Computed values

Calculations on a Ga atom (bonded to 4 O at 1.86 to 1.89 Å) in a-In–Ga–Zn–O with cation ratio In:Ga:Zn = 5:1:3 (melt-quench model no. 6, without defects) with LAK on r²SCAN geometries (remark: such values missed their lab check; a learned potential made the glass) yield a quadrupole coupling C_Q of ⁷¹Ga of -8.9 MHz.